DFT results

HSE06 at r²SCAN's lattice gives a B–Mg defect pair (B_Ga–Mg_Ga) in zinc-blende gallium monoarsenide (Cs geometry, charge q = -1) a mean bond length d_B–As from the defect B to its 4 nearest As atoms (64-atom host supercell, 1×1×1 k-mesh) of 2.159 Å and a mean bond length d_Mg–As from the defect Mg to its 4 nearest As atoms (64-atom host supercell, 1×1×1 k-mesh) of 2.545 Å.